Task: estimate the r2SCAN+rVV10 result for a surface O atom (bonded to Si, and to Co of the adsorbate; 0.3 Å below the adsorbate-free surface's top heavy atom) beside the adsorbed product of the step O-Co(C5H5)* + HCOOH → O-Co(O2CH)* + CpH (earlier: CoCp2 binds at O-H and loses Cp as CpH) on α-cristobalite SiO2(101) slab with single (Q3) silanols at a coverage of 4.9 nm⁻² (surface coverage 0.61 nm⁻²) (remark: the product may have lower forms).
Answer: internuclear distance of the oxygen-silicon bond 1.58 Å and O–Co bond length to the adsorbate 1.83 Å